Within DFT-PBEsol, Ca6As2Cl3Br3 (space group P4mm, No. 99) is found to have a mean electron mass of 0.40 electron masses.
A 2D slab of Nb2Se2STe (in-plane uniaxial ε = +2%, ⊥ shortest lattice translation) was studied in DFT-PBEsol, where its density of states within about 0.2 eV of the Fermi level equals 0.868 states/eV per atom, its energy relative to the unstrained cell equals 3.333 meV/atom and its uniaxial stress, positive in tension equals 1.625 N/m.
IrCoAl2 (space group P4/mmm) (+1.6% uniaxial strain along [100]) was studied in DFT-PBEsol, where its volume equals 12.4 Å³ per atom.
In2Al2AsSb3 (space group Pmm2, No. 25) (biaxially strained by -0.8% in the (100) plane) was studied in DFT-PBE, where its hole mass (harmonic mean over directions) equals 0.097 m_e.
Within PBE+U, NaLiVF6 (sodium lithium vanadium fluoride) (space group P1, No. 1) is found to have a net moment of 0.11 μB per atom.
HfTiCN (space group R3m, No. 160) (lattice parameters set to HfZrCN values) was studied in DFT-PBEsol, where its density of states within about 0.2 eV of the Fermi level equals 0.350 states/eV per atom, its mean Fermi velocity equals 5.785 10⁵ m/s, its Drude plasma energy (mean over directions) equals 5.608 eV, its Drude plasma energy (in the basal plane) equals 5.735 eV, its Drude plasma energy (along c) equals 5.344 eV and its resistivity times mean free path, ρλ (mean over directions) equals 10.20 10⁻¹⁶ Ω m².
Within DFT-PBE, MgSiN2 (space group P3m1, No. 156) is found to have a volume of 11.1 Å³ per atom.
Within DFT-PBE, CuGeO2 (space group P4/nmm, No. 129) is found to have a lattice constant a of 3.785 Å, a lattice constant c of 8.162 Å, a density of 4.776 g/cm³, a mean distance to the nearest neighbour of 2.045 Å, a shortest distance from Cu to its first shell of neighbours of 1.965 Å and a longest distance from Cu to its first shell of neighbours of 1.965 Å.
Ga3AlO6 (gallium aluminum oxide) (space group Cm, No. 8) was studied in PBE+D3, where its hole mass (harmonic mean over directions) equals 4.356 m_e.
Within RPBE, Hf2N2S (space group P6_3/mmc, No. 194) (biaxially strained by -1.5% in the (0001) plane) is found to have a mean electron mass of 0.42 electron masses.
InBAsSb (space group Pmm2, No. 25) (biaxially strained by -1% in the (001) plane) was studied in DFT-PBEsol, where its density of states within about 0.2 eV of the Fermi level equals 0.447 states/eV per atom, its mean Fermi velocity equals 6.472 10⁵ m/s, its energy relative to the unstrained cell equals 1.551 meV/atom and its mean in-plane stress, positive in tension equals -0.989 GPa.
SnGe6Si (space group R3m, No. 160) (biaxially strained by -1% in the (11-20) plane) was studied in WC, where its density of states within about 0.2 eV of the Fermi level equals 0.027 states/eV per atom, its energy relative to the unstrained cell equals 1.931 meV/atom and its mean in-plane stress, positive in tension equals -1.337 GPa.
Within DFT-PBEsol, Al4PAs2Sb (space group Pm, No. 6) is found to have a volume of 23.7 Å³ per atom.
Within PBE+U, In2CrNiO6 (space group P21/c) is found to have an energy of formation of -1.79 eV per atom.
Within PBE+D3(BJ), a 2D slab of GaTe (gallium telluride) (isotropic in-plane strain of -0.75%) (remark: without LO-TO splitting) is found to have a top optical phonon of 284 cm⁻¹.
TaNbNi2Al4 intermetallic (space group Cm, No. 8) (P = 5 GPa) was studied in RPBE, where its density of states within about 0.2 eV of the Fermi level equals 0.783 states/eV per atom.
Within DFT-PBEsol, Pb3ZrTi2O9 (lead zirconium titanium oxide) (space group Pmm2, No. 25) is found to have a lattice constant a of 3.958 Å, a lattice constant b of 11.77 Å, a lattice constant c of 4.286 Å, a density of 7.921 g/cm³ and a mean distance to the nearest neighbour of 2.017 Å.
BaCr3O6 (space group C2/m) was studied in PBE+U, where its volume equals 11.8 Å³ per atom.
MnZnO2 (manganese zinc oxide) (space group P3m1, No. 156) (+0.8% uniaxial deformation along [1-100]) was studied in DFT-PBEsol (remark: not the ground state), where its volume equals 12.5 Å³ per atom.
Within rev-vdW-DF2, PtMoTe4 (platinum molybdenum telluride) (space group P-6m2, No. 187) (biaxially strained by -2% in the (0001) plane) is found to have a lattice constant a of 3.575 Å, a lattice constant c of 13.62 Å, a density of 8.829 g/cm³, a mean distance to the nearest neighbour of 2.732 Å, a shortest distance from Pt to its first shell of neighbours of 2.725 Å and a longest distance from Pt to its first shell of neighbours of 2.725 Å.
Within DFT-PBEsol, Hg4Cr2As3I3 (space group Pm, No. 6) (biaxially strained by +0.75% in the (100) plane) is found to have a calculated band gap of 0.00 eV.
Within PBE+D3(BJ), WMoSe4 (space group P-6m2) (+1.6% biaxial strain in the (0001) plane) (remark: doubtful) is found to have a mean electronic relative permittivity of 13.88 and a long-wavelength refractive index (mean over directions) of 3.726.
A 2D slab of P (εxx = +1.6%, other strain components zero, x ∥ shortest lattice vector) was studied in DFT-r2SCAN, where its electron affinity equals 4.11 eV.
Within PBE+D3(BJ), Sn3SiO8 (space group Cmmm, No. 65) (biaxially strained by +3% in the (100) plane) is found to have an energy relative to the unstrained cell of 28.23 meV/atom and a mean in-plane stress, positive in tension of 12.34 GPa.